According to r2SCAN+rVV10, a neutral bismuth-site vacancy (V(Bi)) in BiOS (I4/mmm) (Bi-rich growth conditions) has an E_f of 3.45 eV.
At the r2SCAN level, CsSc4Ir12Be2Ge2 (I4/mmm) shows a calculated bandgap of 0.00 eV.
At the the study of doping limits (r2SCAN+rVV10, against HSE06's band edges) level, Ga2Se5 (C2) shows an E_F − E_V at the p-type doping limit of 0.08 eV.
At the r2SCAN level, ThPt3 (P6_3/mmc) shows a magnetic moment per atom of 0.00 Bohr magnetons per atom.